First-principles data

rev-vdW-DF2//r2SCAN+rVV10 run on AlF3 (bulk) [R-3c], etch reaction AlF3(s) + N2H4(g) → AlF3(N2H4)(g) (remark: only r2SCAN+rVV10 has a lab check's verdict) finished: total reaction energy per atom removed = 1.11 eV
r2SCAN+rVV10//rev-vdW-DF2 run on reaction 1/2 [RhCl(PF3)2]2(g) + 1/4 CH3OH(g) → Rh(s) + 2 PF3(g) + 1/4 CO(g) + HCl(g) (remark: this method missed its lab check, putting depositions too far uphill) finished: reaction energy (electronic) = 2.07 eV, ΔG_rxn (200 °C, each gas at 1 bar) = -0.01 eV, ΔG_rxn (300 °C, each gas at 1 bar) = -0.39 eV, ΔG_rxn (400 °C, each gas at 1 bar) = -0.77 eV
HSE06 on r2SCAN geometries run on a-In–Ga–Zn–O with cation ratio In:Ga:Zn = 1:3:6, Ga atom (bonded to 4 O; 2.45 Å from the defect) at interstitial H (charge -1; as a hydroxyl; nearest metals Zn at 2.3 Å, Zn at 2.4 Å, Ga at 2.4 Å, Zn at 2.7 Å and Zn at 2.9 Å) (remark: such values missed their lab check; a learned potential made the glass; metals trap two of the electrons, and in HSE06 such forms are almost never as stable as charge +1; the sign means little, as η is near 1) finished: C_Q(⁷¹Ga) = -13.4 MHz
r2SCAN+rVV10 run on coincidence interface of Ru(0001) with O-terminated α-quartz SiO2(0001), 13:4 surface unit cells, twist angle 13.9°, in-plane strain in SiO2 of -0.9% and -0.9% (remark: the same calculation in r2SCAN missed its lab check; an idealized interface; the bare oxygen-rich face may have a lower form) finished: adhesion energy = 4.75 J/m^2
PBEsol + Landauer transport run on Ti-doped Σ5 (001) twist grain boundary of bcc Mo, taking the place of molybdenum atoms, 2.01 solute atoms per square nanometre (remark: the same calculation in r2SCAN missed its lab check on pure metals' clean boundaries; the solute hardly binds there; the solute's site lies off the boundary plane; may not be converged) finished: segregation-induced change in GB specific resistance = 0.060 fΩ m², specific resistance = 1.13 fΩ m², mean electron reflection probability = 58.9 %, Landauer conductance per unit area = 0.5232 ×10¹⁵ S/m²
CCSD(T)//ωB97X-D3(BJ) run on gas-phase dissociative ionization e⁻ + Mo(CO)2(CNMe) → Mo(CO)2⁺ + CNMe + 2 e⁻, CNMe: methyl isocyanide (remark: not checked against measurements; a large triples correction) finished: reaction threshold energy from thermochemistry at 0 K = 9.36 eV
r2SCAN+rVV10 run on non-crystalline Al2O3 with 7.2 surface OH groups per square nanometer, inhibitor layer of pyrrole (bound by pyrrole + OH* → C4H4N* + H2O), 1.11 nm² of surface per supercell (remark: this method missed its lab check on layers' densities and losses; one patch of a glass that a learned potential made; sensitive to the site; the slab has a lower form; this layer may not form) finished: saturation coverage θ_sat (filled until no sites remain or further molecules gain over 0.6 eV less than the first) = 2.7 molecules per nm²
ωB97M-V//ωB97X-D3(BJ) run on pre-reaction complex of the gas-phase insertion SiH(CH3)3 + SiH2 → CH3Si(CH3)2SiH3, spin-zero state (remark: not checked against measurements) finished: 298 K enthalpy referenced to the isolated reactants = -65.1 kJ/mol
ωB97M-V//ωB97X-D3(BJ) run on gas-phase dissociation RhMe2⁺ → RhMe⁺ + CH3 (remark: not checked against measurements; a ground state's spin is unsure) finished: E_diss at 0 K = 1.98 eV
r2SCAN+rVV10 run on nitrogen substituted for oxygen at the head-to-tail 90° domain wall on the (011) plane of HfO2 (space group Pca2_1), a twin that exchanges b and c, by the operation (a,c,b), charge -1, defect at (0.25, 0.75, 0.75) of the non-polar parent's cell, 3-fold O site, one defect per 74 Å² of wall (remark: not checked against measurements; the periodic cell distorts the wall's potential step; uncorrected for its images' field, which can attract the wall) finished: magnitude of ΔE between the domains on either side of the wall = 0.000 eV
r2SCAN+rVV10//rev-vdW-DF2 run on SiCl2I_ad → SiCl2_ad + I_ad on RhSi(011) (MnP-type, Si-terminated, axes b < a < c) (remark: not checked against measurements) finished: reaction energy E_rxn, non-interacting separate adsorbates = -0.57 eV
harmonic transition-state theory on RPBE//rev-vdW-DF2 run on *OCHNCHO → *CHNCHO + *O over Cu(111) finished: log10(k_f/s⁻¹) at 200 °C = -12.1, log10(k_f/s⁻¹) at 300 °C = -7.7, log10(k_f/s⁻¹) at 400 °C = -4.6, lg(k_rev/s⁻¹) at 300 °C, site-normalised, unit coverages = 10.9
CCSD(T)//ωB97X-D3(BJ) run on CFCl⁺ + Br + 2e⁻ channel in electron ionization of gaseous CFClBr (remark: not checked against measurements) finished: reaction threshold energy from thermochemistry at 0 K = 11.93 eV
r2SCAN+rVV10 run on M-phase (P21/c) ZrO2 (-111) film with 5 layers of metal ions and vacuum on both sides, H2O adsorbed on both faces, 1 per 44 Å² on each (remark: not checked against measurements) finished: effective coordination number (ECoN) of cation layer 1, counted from the surface (average of the two surfaces) = 6.5, effective coordination number (ECoN) of cation layer 2, counted from the surface (average of the two surfaces) = 6.8, effective coordination number (ECoN) of cation layer 3, counted from the surface (average of the two surfaces) = 6.7
B2GP-PLYP-D3(BJ)//ωB97X-D3(BJ) run on the gas-phase dissociation Ru(EtCp)(CO)2 → Ru(CO)2 + EtCp (remark: not checked against measurements) finished: BDE at 0 K = 4.22 eV
r2SCAN-D4//ωB97X-D3(BJ) run on the gas-phase dissociation Ta(OH)2 → Ta(OH) + OH (remark: not checked against measurements; a ground state's spin is unsure) finished: BDE at 0 K = 6.06 eV
r2SCAN+rVV10 run on free-standing (101) slab of polar orthorhombic (Pca21) HfO2 with 8 cation layers, polar axis [001], (1×2) surface cell of 73 Å² with 1 × (OH⁻ adsorbed on the P+ surface, H⁺ on the P− surface) (remark: not checked against measurements) finished: eff. coordination no., cation layer 1 from the positive-polarization side = 5.3, eff. coordination no., cation layer 2 from the positive-polarization side = 6.4, eff. coordination no., cation layer 3 from the positive-polarization side = 6.7, eff. coordination no., cation layer 4 from the positive-polarization side = 6.7, eff. coordination no., cation layer 5 from the positive-polarization side = 6.7, eff. coordination no., cation layer 6 from the positive-polarization side = 6.7
ωB97X-D3(BJ) run on gaseous HfOF, name: fluorooxohafnium finished: E_ZPE = 0.112 eV
LC-ωPBE-D3(BJ)/SMD//B3LYP-D4 with no outer waters run on aqueous equilibrium [In(H2O)6]³⁺ + C10H12N2O8⁴⁻ ⇌ [In(C10H12N2O8)(H2O)2]⁻ + 4 H2O, ligand, in any protonation state: ethylenediaminetetraacetate (remark: the same calculation in ωB97M-V/SMD missed its lab check; the method's mean absolute error on like measurements is 8.8 log units) finished: common logarithm of the equilibrium binding constant at 25 °C = 62.1
r2SCAN-D4//ωB97X-D3(BJ) run on the gas-phase dissociative electron attachment e⁻ + SeOF3 → SeF3 + O⁻ (remark: not checked against measurements) finished: reaction threshold energy from thermochemistry at 0 K = 1.42 eV
DFT-r2SCAN run on diffusion of the Co vacancy along the Σ5 (310)[001] symmetric tilt grain boundary in fluorite CoSi2 (remark: not checked against measurements) finished: ΔE_seg (reference: same defect in bulk CoSi2, negative = segregation favored) = -1.35 eV
r2SCAN on r2SCAN+rVV10 geometries run on porous organosilica glass (SiCOH) with Me/Si = 2/3 (simulation cell: Si27C18O45H54), reaction Si-O + H2O → Si-OH + H-O of one molecule with one Si-O bond, attack on the Si of an SiO4 unit at one 1.61 Å bond chosen for a low saddle point, leaving O shared by 2 Si with a bridging angle of 133° (remark: barely checked against measurements; the glass is a bond-switching model; probably about 0.2 eV too low, to judge by coupled cluster on molecules) finished: transition state energy E_TS (referenced to the free gas and pristine glass) = 1.11 eV, energy barrier relative to the most stable pre-reaction complex at the bond = 1.41 eV
r2SCAN ΔSCF on r2SCAN+rVV10 geometries run on clean (110)-oriented NiAl surface, Br atom (in Br3Si; bonded to Si, and to Al of the surface) of reacted SiBr4 (split into Br3Si (on Al and Ni) and Br (on Al and Ni)), adsorbed at a surface density of 1.08 × 10¹⁴ per cm² (remark: not checked against measurements; other products may be lower) finished: chemical shift of the bromine 3d5/2 binding energy relative to bromine bonded to silicon in SiBr4 vapour, corrected by adding the work function of the adsorbate-free surface = -2.39 eV, ΔBE_initial(Br 3d5/2) vs. Br bonded to Si in SiBr4(g), with Φ of the adsorbate-free surface added = 0.10 eV, final-state term of ΔBE(Br 3d5/2) vs. Br bonded to Si in gas-phase SiBr4, after adding the work function Φ of the adsorbate-free surface = -2.49 eV
DD-PBE0 on HSE06 geometries run on α-quartz O2Si [#154], Sn dopant on a Si site (SnSi), charge -1, spin 1/2, about C1 symmetry, nucleus: O with 1 Si at 1.59 Å and 1 Sn at 2.03 Å, 2.03 Å from the atom with the most spin (remark: a lower, rearranged state exists) finished: ¹⁷O isotropic hyperfine coupling constant = -130 MHz, ¹⁷O dipolar hyperfine coupling T (A∥ = a_iso + 2T) = -28.8 MHz, e²qQ/h for ¹⁷O = 3.62 MHz, spin-up minus spin-down electron count in the atom's Voronoi cell = 0.176 electrons
ωB97X-D3(BJ) run on the product complex of the gas-phase ligand exchange MoO2Br2 + SiH(CH3)3 → MoH(O)2Br + SiBr(CH3)3, singlet finished: r(Mo–Br) of the scissile bond = 2.95 Å, MBO of the Mo–Br bond that breaks in the reaction = 0.32, r(Si–H) of the scissile bond = 4.52 Å, MBO of the Si–H bond that breaks in the reaction = 0.00, r_Mo–H (bond formed during the reaction) = 1.70 Å, molybdenum-hydrogen bond order from Mayer analysis for the bond that the reaction forms = 0.93
r2SCAN+rVV10 run on H2O adsorbed on bare bixbyite In2O3(111), coverage 0.56 per nm², intact finished: Q_Bader(adsorbate), net = 0.01 e, adsorption-induced vacuum level shift = -0.23 eV
LAK run on Lu3Cu3Ga8 [Immm], r2SCAN structure, axes a < b < c finished: ballistic-limit conductance per cross-sectional area, current crossing the (001) plane = 0.237 ×10¹⁵ S/m², ballistic-limit conductance per cross-sectional area, current crossing the (100) plane = 0.305 ×10¹⁵ S/m², ballistic-limit conductance per cross-sectional area, current crossing the (010) plane = 0.319 ×10¹⁵ S/m², ballistic-limit conductance per cross-sectional area, current crossing the (110) plane = 0.305 ×10¹⁵ S/m², ballistic-limit conductance per cross-sectional area, current crossing the (101) plane = 0.299 ×10¹⁵ S/m², ballistic-limit conductance per cross-sectional area, current crossing the (011) plane = 0.310 ×10¹⁵ S/m²
r2SCAN ΔSCF on HSE06 geometries run on Al2O3 on Al0.25Ga0.75N(0001), Al atom (bonded to 4 O at 1.78 to 1.88 Å; 2.0 Å from the defect's centre; 4.9 Å into the amorphous Al2O3 from the interface at the Ga face (0001) of Al0.25Ga0.75N) at an O vacancy (charge 0; 3.9 Å into the amorphous Al2O3 from the interface at the N face (000-1) of Al0.25Ga0.75N) in a stack (remark: atoms' shifts narrowly missed their lab check; one small model of the interface; the glass has partly ordered; the frozen core made Al's shifts 12% off in test molecules) finished: Al 2p binding energy shift with respect to the same atom without the defect = -0.25 eV
ωB97M-V//PBE0-D3(BJ) run on gas-phase reaction HfCl3(OEt) → HfCl3 + OEt (remark: not checked against measurements) finished: bond dissociation enthalpy at 298 K = 508.2 kJ/mol, reaction Gibbs energy, Δ_rG, at T = 298 K and p = 1 bar = 456 kJ/mol, reaction Gibbs energy, Δ_rG, at T = 500 K and p = 1 bar = 419 kJ/mol, reaction Gibbs energy, Δ_rG, at T = 700 K and p = 1 bar = 382 kJ/mol
HSE06 on r2SCAN geometries run on amorphous Ga-Zn mixed oxide with a molar Ga-to-Zn ratio of 5:1, H atom (neighbours Zn at 1.64 Å (which has 3 O); nearest O at 2.26 and 2.38 Å; H at 2.12 Å) with the most spin in its sphere at an O vacancy holding two H (charge +1; as two H on metals; the missing O was bonded to 2 Ga and 2 Zn; nearest metals Ga at 2.0 Å, Zn at 2.0 Å, Zn at 2.3 Å, Ga at 2.4 Å and Ga at 3.3 Å) (remark: a learned potential made the glass; this form is never the stable one in HSE06) finished: s contribution to the local spin moment in the PAW sphere = 0.232 electrons
harmonic transition-state theory on RPBE//rev-vdW-DF2 run on *CH3CH2OH → *CH2CH2OH + *H over Ru(0001) finished: log10(k_f/s⁻¹) at 200 °C = 4.1, log10(k_f/s⁻¹) at 300 °C = 5.5, log10(k_f/s⁻¹) at 400 °C = 6.4, lg(k_rev/s⁻¹) at 300 °C, site-normalised, unit coverages = 6.8, log10 of the reactive sticking probability at 300 °C = -11.0
rev-vdW-DF2 run on gamma-brass Ir2Zn11 finished: highest phonon wavenumber, LO-TO splitting not included = 236 cm-1, zero-point vibrational energy = 0.024 eV/atom, vibrational contribution to the molar entropy at 298 K, per mole of formula units = 512.7 J/(mol K)